Within HSE, Ag2HgSe4Si (Pmn2_1, orthorhombic) is found to have a computed minimum direct band gap of 1.03 eV and a computed E_g (with SOC) of 1.02 eV.
Within r²SCAN, BeB2O4 (R-3) is found to have a high-frequency dielectric constant ε_∞ (r2SCAN) of 2.91.
Zr3In (Pm-3m) was studied in r²SCAN, where its calculated density equals 7.25 g/cc, its E_coh equals 5.17 eV per atom and its DOS at the Fermi level equals 0.705 per eV per atom.
Within HSE, beryllium chromate (P3_121, trigonal) is found to have a computed energy band gap of 3.96 eV.
Within HSEsol, As6Sn2Sr3Th2 (P-3m1, trigonal) is found to have a heat of formation of -1.17 eV per atom.
TlTaO3 (Fd-3m) was studied in r2SCAN+rVV10, where its total magnetic moment per atom equals 0.00 μB per atom.
Within HSE, Ge4Mg3Na6Se12 (P2, monoclinic) is found to have a computed minimum direct band gap of 3.02 eV and a computed E_g (with SOC) of 2.90 eV.
Within r2SCAN+rVV10, Ba2H6Mg (R-3m, rhombohedral) is found to have a total magnetic moment per atom of 0.00 μB per atom.
Within r²SCAN, the (010) Ga2S8SrY9 surface (P2/m, monoclinic) (remark: on the Sr2Y3GaS4 side of (010), N next to Y, H to Ga, Sr and Y) is found to have a final-state energy for NH3 dissociation onto adjacent sites (r2SCAN) of -1.09 eV.
K2InCr2HfSe8 (C2/m) was studied in r²SCAN, where its calculated density equals 5.36 g/cc, its ΔE vs. competing phases equals 105 meV/atom, its E_coh equals 3.72 eV per atom and its DOS at the Fermi level equals 0.26 per eV per atom.
ordered Na0.5Li0.5F (P4/mmm, tetragonal) was studied in HSE, where its computed energy band gap equals 9.50 eV.
Within r²SCAN, Ca4Ga2O12PaTa (P-1, triclinic) is found to have a total magnetic moment per atom of 0.00 μB per atom.
Within r²SCAN, Co2IrRh (R3m, rhombohedral) is found to have a max. atomic moment of 2.10 μB, a spontaneous magnetization of 0.00 T, a magnitude of the spin polarization at the Fermi level of 0.00 % and an E(lowest non-FM order) − E(FM) of -28 meV per magnetic atom.
Within r2SCANh, As2Cd3O6 (C2/m, monoclinic) is found to have a heat of formation of -1.19 eV per atom.
Within PET-MAD, on structures that it relaxed and DFT didn't, the (0001) Cu4Pd2Pt surface (R-3m, rhombohedral) (remark: on (0001), next to Pd) is found to have a ΔE‡(H2* dissociation, MLIP//MLIP) of 0.08 eV, a transition-state energy for H2 dissociation (MLIP energies and geometries) of -0.01 eV and an E_ads(dissociated H2, adjacent fragments, MLIP//MLIP) of -0.60 eV.
CsY30N30 (C2/m) was studied in r2SCAN+rVV10, where its elongation of the crystal's equilibrium form equals 1.08, its flatness of the equilibrium crystal shape equals 1.11, its Wulff area ratio A_{hkl}/A_total for the dominant form equals 33 %, its mean surface energy of the equilibrium morphology equals 1.17 J/m^2, its formation energy ΔE_f for a 5 nm crystallite equals -1.759 eV per atom and its sphericity of the Wulff shape equals 0.85.